First-principles data

When the MoO₂Br₂/SiH₄ thermal ALD process for Mo on Mo(321) (doses: 10 Pa for 2 s then 100 Pa for 10 s, with 5 s purges) is calculated with a mean-field microkinetic model on RPBE//rev-vdW-DF2 (worse than guessing on published processes) (remark: this model missed its lab check; every site acts as a step edge in the model; some by-products' volatility is assumed; saturation is unsure, as dense layers rebuild the surface; no growth of Mo, with solid SiO2 favoured; that may be false, as this functional puts deposition too far uphill), the net Mo growth per cycle (100 °C) is 0.00 atoms/nm², the net Mo growth per cycle (200 °C) is 0.00 atoms/nm², the net Mo growth per cycle (300 °C) is 0.00 atoms/nm² and the net Mo growth per cycle (400 °C) is 0.018 atoms/nm². When thermal MoSi₂ ALD on MoSi₂(112) (tetragonal, Si-terminated) with the precursor Mo((CH₃)₃CN)2(N(CH₃)₂)2 followed by the co-reactant SiH₂I₂ (doses: 10 Pa for 2 s then 100 Pa for 10 s, with 5 s purges) is calculated with a mean-field microkinetic model on r²SCAN+rVV10//rev-vdW-DF2 (worse than guessing on published processes) (remark: this model missed its lab check; growth from the precursor alone may be false; the model has no sink for the precursor's carbon, so any that stays limits growth; saturation is unsure, as dense layers rebuild the surface; no growth of MoSi2, with solid Si3N4 favoured; that may be false, as this functional puts deposition too far uphill), the net Mo growth per cycle (100 °C) is 0.00 atoms/nm² and the net Si growth per cycle (100 °C) is 0.00 atoms/nm². We ran a mean-field microkinetic model on r²SCAN+rVV10//rev-vdW-DF2 (worse than guessing on published processes) on thermal ALD of Mo3Si on Si-terminated Mo3Si(110) from MoOCl4, then SiH4, then H2 (doses: 10 Pa for 2 s then 100 Pa for 10 s then 100 Pa for 10 s, with 5 s purges) (remark: this model missed its lab check; some by-products' volatility is assumed; saturation is unsure, as dense layers rebuild the surface; self-limited growth, off the film's composition; the amount may depend on the film's assumed reach) and found that its net Mo growth per cycle (400 °C) is 3.5 atoms/nm² and its net Si growth per cycle (400 °C) is 7.0 atoms/nm².